Cs4NdAc3S8 (R-3m) by r2SCAN+rVV10 => mean Bader basin volume (Cs) 38.6 Å³, mean Bader basin volume (Nd) 20.1 Å³, mean Bader basin volume (Ac) 25.3 Å³, mean Bader basin volume (S) 36.1 Å³
triclinic MgMn3O8Zn2 (#1) by r2SCAN+U => mean Bader basin volume (Mg) 4.5 Å³, mean Bader basin volume (Zn) 10.0 Å³, mean Bader basin volume (Mn) 7.7 Å³, mean Bader basin volume (O) 12.2 Å³
tetragonal Au2GaZr (#139) by DFT-r2SCAN => mean Bader basin volume (Au) 21.7 Å³, mean Bader basin volume (Zr) 13.6 Å³, mean Bader basin volume (Ga) 15.6 Å³
orthorhombic CeZn3 (#62) by DFT-r2SCAN => mean Bader basin volume (Ce) 21.8 Å³, mean Bader basin volume (Zn) 18.4 Å³
YHfCu2Ga2 (P-6m2) by DFT-r2SCAN => mean Bader basin volume (Y) 16.4 Å³, mean Bader basin volume (Hf) 14.4 Å³, mean Bader basin volume (Cu) 17.5 Å³, mean Bader basin volume (Ga) 20.1 Å³
BaCdPH (R-3m) by DFT-r2SCAN => mean Bader basin volume (Ba) 27.1 Å³, mean Bader basin volume (Cd) 23.3 Å³, mean Bader basin volume (P) 31.7 Å³, mean Bader basin volume (H) 11.2 Å³
tetragonal CuPtRh2 (#119) by DFT-r2SCAN => mean Bader basin volume (Rh) 14.0 Å³, mean Bader basin volume (Pt) 16.3 Å³, mean Bader basin volume (Cu) 10.1 Å³
orthorhombic CaIn3Ir (#62) by DFT-r2SCAN => mean Bader basin volume (Ca) 15.6 Å³, mean Bader basin volume (Ir) 26.0 Å³, mean Bader basin volume (In) 25.3 Å³
tetragonal Cl2O5Ra3Tl2 (#139) by DFT-r2SCAN => mean Bader basin volume (Tl) 16.0 Å³, mean Bader basin volume (Ra) 28.1 Å³, mean Bader basin volume (O) 14.9 Å³, mean Bader basin volume (Cl) 31.2 Å³
monoclinic STaV (#14) by DFT-r2SCAN => mean Bader basin volume (Ta) 16.8 Å³, mean Bader basin volume (V) 10.6 Å³, mean Bader basin volume (S) 16.4 Å³
orthorhombic CaGaLaO4 (#62) by DFT-r2SCAN => mean Bader basin volume (Ca) 11.9 Å³, mean Bader basin volume (La) 19.7 Å³, mean Bader basin volume (Ga) 9.4 Å³, mean Bader basin volume (O) 16.8 Å³
orthorhombic GaMg6Ni2 (#71) by DFT-r2SCAN => mean Bader basin volume (Mg) 8.1 Å³, mean Bader basin volume (Ni) 37.2 Å³, mean Bader basin volume (Ga) 41.0 Å³
FeCo6Ni5 (Immm) by DFT-r2SCAN => mean Bader basin volume (Fe) 10.4 Å³, mean Bader basin volume (Co) 10.7 Å³, mean Bader basin volume (Ni) 10.9 Å³
orthorhombic Ga9Lu3Pd2 (#71) by DFT-r2SCAN => mean Bader basin volume (Lu) 15.3 Å³, mean Bader basin volume (Pd) 19.4 Å³, mean Bader basin volume (Ga) 17.6 Å³
monoclinic Ca2IrLaO6 (#14) by DFT-r2SCAN => mean Bader basin volume (Ca) 12.1 Å³, mean Bader basin volume (La) 18.3 Å³, mean Bader basin volume (Ir) 11.4 Å³, mean Bader basin volume (O) 13.8 Å³
tetragonal Al4Au3La2Sn (#115) by DFT-r2SCAN => mean Bader basin volume (La) 22.9 Å³, mean Bader basin volume (Au) 33.3 Å³, mean Bader basin volume (Al) 9.8 Å³, mean Bader basin volume (Sn) 28.7 Å³
NaSrCeBr6 (P-31c) by r2SCAN+U => mean Bader basin volume (Na) 9.6 Å³, mean Bader basin volume (Sr) 20.3 Å³, mean Bader basin volume (Ce) 21.1 Å³, mean Bader basin volume (Br) 43.9 Å³
cubic At6Cs2Pa (#225) by r2SCAN+rVV10 => mean Bader basin volume (Cs) 43.4 Å³, mean Bader basin volume (Pa) 23.2 Å³, mean Bader basin volume (At) 56.4 Å³
Ba6AuI3Br2 (C2/m) by r2SCAN+rVV10 => mean Bader basin volume (Ba) 31.5 Å³, mean Bader basin volume (Au) 52.6 Å³, mean Bader basin volume (I) 51.4 Å³, mean Bader basin volume (Br) 39.4 Å³
trigonal F6LiNaSn (#163) by DFT-r2SCAN => mean Bader basin volume (Na) 8.4 Å³, mean Bader basin volume (Li) 2.9 Å³, mean Bader basin volume (Sn) 9.3 Å³, mean Bader basin volume (F) 15.9 Å³
monoclinic C6H6N2O8U (#7) by r2SCAN+rVV10 => mean Bader basin volume (U) 14.9 Å³, mean Bader basin volume (C) 7.2 Å³, mean Bader basin volume (O) 16.3 Å³, mean Bader basin volume (N) 14.4 Å³, mean Bader basin volume (H) 2.9 Å³
trigonal CaCdCs2I6 (#164) by r2SCAN+rVV10 => mean Bader basin volume (Cs) 43.1 Å³, mean Bader basin volume (Ca) 13.9 Å³, mean Bader basin volume (Cd) 18.4 Å³, mean Bader basin volume (I) 51.6 Å³
orthorhombic BiCu5Y12 (#71) by DFT-r2SCAN => mean Bader basin volume (Y) 22.7 Å³, mean Bader basin volume (Cu) 30.2 Å³, mean Bader basin volume (Bi) 49.1 Å³
Cu3Ag2Al2 (C2/m) by DFT-r2SCAN => mean Bader basin volume (Cu) 13.9 Å³, mean Bader basin volume (Ag) 18.6 Å³, mean Bader basin volume (Al) 9.3 Å³
CaRu2GeP (I4mm) by DFT-r2SCAN => mean Bader basin volume (Ca) 13.0 Å³, mean Bader basin volume (Ru) 18.4 Å³, mean Bader basin volume (Ge) 17.6 Å³, mean Bader basin volume (P) 17.3 Å³
rhombohedral Co3Y4 (#166) by DFT-r2SCAN => mean Bader basin volume (Y) 18.0 Å³, mean Bader basin volume (Co) 26.8 Å³
hexagonal As2MnY6 (#189) by r2SCAN+rVV10 => mean Bader basin volume (Y) 20.1 Å³, mean Bader basin volume (Mn) 37.6 Å³, mean Bader basin volume (As) 35.6 Å³
orthorhombic In2Mg (#71) by DFT-r2SCAN => mean Bader basin volume (Mg) 8.8 Å³, mean Bader basin volume (In) 31.5 Å³
monoclinic As2La4SSi (#10) by r2SCAN+rVV10 => mean Bader basin volume (La) 23.2 Å³, mean Bader basin volume (Si) 35.7 Å³, mean Bader basin volume (As) 35.0 Å³, mean Bader basin volume (S) 30.9 Å³
orthorhombic Bi2Ca3InN (#71) by r2SCAN+rVV10 => mean Bader basin volume (Ca) 14.4 Å³, mean Bader basin volume (In) 20.6 Å³, mean Bader basin volume (Bi) 49.2 Å³, mean Bader basin volume (N) 15.9 Å³
tetragonal InNbPt6 (#123) by DFT-r2SCAN => mean Bader basin volume (Nb) 11.4 Å³, mean Bader basin volume (Pt) 17.1 Å³, mean Bader basin volume (In) 13.3 Å³
monoclinic La3Rh2Sn4 (#12) by DFT-r2SCAN => mean Bader basin volume (La) 24.2 Å³, mean Bader basin volume (Rh) 22.6 Å³, mean Bader basin volume (Sn) 29.6 Å³